SiC: 4H-SiC with 1 C and 1 N added, and 2 Si removed, structure fe1861 was studied in PBEsol, where its total energy change from the initial state equals -6.98 eV.
Within PBEsol, HfO2: the (−111) surface of monoclinic HfO2 with 1 N, 1 O and 2 H added, structure 475d56 is found to have a total energy change from the initial state of 0.14 eV.
Within PBEsol, Si: the Si(001) surface with 2 P and 2 H added, structure 7165ab is found to have a total energy change from the initial state of 1.15 eV.
GaN: GaN with 1 C, 1 Mg and 1 H added, and 2 Ga removed, in charge state +1, structure 2b5931 was studied in PBEsol, where its total energy change from the initial state equals -2.05 eV.